- SiO₂(101) (α-cristobalite, 4.9 single silanols/nm²), reaction Mg-O-H* + Ti(OMe)4 → Mg-O-Ti(OMe)3* + MeOH (next cycle's ligand exchange; following O-H* + MgCp2 → O-Mg(C5H5)* + CpH and then O-Mg(C5H5)* + H2O → O-Mg(OH)* + CpH; the grafted Mg is bonded to two O and one OH of the surface), 1.63 nm² surface cell: HSE06-D3(BJ)//r2SCAN+rVV10 with a ωB97M-V cluster correction (remark: r2SCAN+rVV10 missed its lab check on barriers; the starting surface has a lower form) activation barrier (from the adsorbed state) 0.93 eV, transition-state energy (relative to the separated reactants) -1.17 eV, reverse barrier (from the adsorbed products) 0.58 eV, overall barrier (largest rise from any state to a later one, desorption included) 1.19 eV
- silicon (111) with a full monolayer of OH, one on each top-layer atom, etch step (*Si)3Si(OH) + HCl(g) → (*Si)2SiCl(OH) + *SiH (HCl breaking the Si-Si back bond), 1.15 nm² supercell: HSE06-D3(BJ)//r2SCAN+rVV10 with a ωB97M-V cluster correction (remark: r2SCAN+rVV10 missed its lab check on barriers; a higher saddle may lie on the way; a lower path may exist; the saddle covers only a later part of the step) activation barrier (from the adsorbed state) 1.71 eV, transition-state energy (relative to the separated reactants) 1.33 eV
- (2×1) Ge(100) with one hydrogen atom chemisorbed on each atom of the surface dimers, etch step (*Ge)2(*GeH)GeH + HF(g) → (*Ge)2GeHF + *GeH2 (HF breaking the Ge-Ge dimer bond), 1.28 nm² supercell: r2SCAN+rVV10 (remark: this method missed its lab check on barriers) activation barrier (from the adsorbed state) 1.44 eV
- a-Si₃N₄ surface model with 4.3 NH₂ sites and 4.3 NH sites per nm², etch step (*N)2(*NH)SiF + HF(g) → (*N)(*NH)SiF2 + *NH (HF breaking the Si-N back bond (to *N)), Si site with initial bond lengths Si-F 1.61 Å and Si-N 1.70, 1.78, 1.82 Å, breaking the 1.78 Å bond, 1.16 nm² cell: rev-vdW-DF2//r2SCAN+rVV10 (remark: r2SCAN+rVV10 missed its lab check on barriers; a higher saddle may lie on the way; a proton is already shared or passed in the adsorbed state; its edge-sharing tetrahedra may be unusually reactive; one patch of a glass that a learned potential made; one site of one small amorphous model; the surface is metastable, as it has a lower form) activation barrier (from the adsorbed state) 1.45 eV